First-principles data

compound & space group & case & method & remark & result \\
\hline
CH$_{3}$CCHCCH$_{2}$ on Al-terminated Ni$_{2}$Al$_{3}$(10-11) & - & - & RPBE//rev-vdW-DF2 & the same calculation in rev-vdW-DF2 missed its lab check & formation energy with CH$_{4}$(g) and H$_{2}$(g) as reference states 5.62 eV \\
clean Ge(001)-(2×1) apart from the reaction site & - & reaction CH3* + H* → CH4(g) (recombinative desorption) at facing atoms of two dimer rows (Ge-CH3 and Ge-H), lateral cell area of 2.56 nm² & r2SCAN+rVV10 & - & d(C–H) at the TS (bond formed) 1.63 Å; transition-state interatomic distance of the Ge–C bond broken in the reaction 2.50 Å; transition-state interatomic distance of the Ge–H bond broken in the reaction 1.71 Å; lower bound on the imaginary vibrational wavenumber of the transition state 1007 cm⁻¹ \\
bulk crystalline GaF$_{3}$ & R-3c & etch reaction GaF3(s) + 2 NH3(g) → GaF(NH2)2(g) + 2 HF(g) & r2SCAN+rVV10 & - & net reaction energy per atom removed 3.68 eV \\
Zn-Hf co-doped wurtzite AlN with 16.7% Zn and 16.7% Hf on the cation sites & - & (0001) layer under equibiaxial strain of +2%, one Al$_{32}$Zn$_{8}$Hf$_{8}$N$_{48}$ special quasi-random cell, domain-wall-free polarity inversion through the h-BN-like layered structure & LDA & not checked against measurements & ferroelectric switching barrier 171.4 meV per formula unit; energy of the switched state referenced to the as-built state, dopants staying on the same sites -7.5 meV per formula unit; P$_{sp}$ (half the switching charge along c) 108.3 μC/cm2 \\
V_O near the HfSiO$_{4}$/Si(001) interface & - & HfSiO$_{4}$/Si(001) interface 1 (upper Si face), 2.7 Å into the a-HfSiO$_{4}$, site coordinated by 2 Hf and 1 Si & r²SCAN & one site in one model; shallow levels aren't counted; includes a wider rearrangement of the stack; a lower structure may be missing & charge state of lowest formation energy with E$_{F}$ at the silicon valence band edge 2 e; stable charge state at the Si CBM 0.00 e \\
α-cristobalite SiO$_{2}$(101) surface with 2.4 OSi(CH3)3 and 2.4 OH groups per nm² & - & F atom (in C5H5F3O2; bonded to C; one of 3 alike) of reacted trifluoroacetylacetone (enol) (turned into C6H8F3O2 (with CH3 from the slab, on Si)), adsorbed at an areal density of 0.61/nm² & PBEsol ΔSCF on r2SCAN+rVV10 geometries & its lab check passed, but had no case like this; one of several forms of this termination; other products may be lower & F 1s BE (vs. E$_{vac}$ of the adsorbate-free surface, one-point calibration to experiment) 692.58 eV \\
AlN(10-10), with one OH on each top Al and one H on each top N & - & reaction O-H* + Si2Cl6 → O-Si(SiCl3)Cl2* + HCl (first ligand exchange; SiCl3 = trichlorosilyl), 0.93 nm² cell & transition-state theory on rev-vdW-DF2//r2SCAN+rVV10 & r2SCAN+rVV10 missed its lab check on barriers; a barrierless path may exist; a lower path may exist & log10 of the surface reaction rate constant in s⁻¹, starting from the adsorbed state, at 300 °C 8.5; log10 of the surface reaction rate constant in s⁻¹, starting from the adsorbed state, at 400 °C 9.0 \\
GeSe$_{2}$ with an amorphous structure & - & one Cl2 molecule, lowest-energy solute site in one amorphous cell, centred 2.97 Å from the nearest atom of the solute-free host, minimum solute–host separation r(Cl–Se) = 2.90 Å & r2SCAN+rVV10 & not checked against measurements; a learned potential made the glass; for the intact gas, which may also react with the glass & solution energy (relative to the free gas, negative if bound) -0.32 eV; zero-point correction to the dissolution energy 0.02 eV \\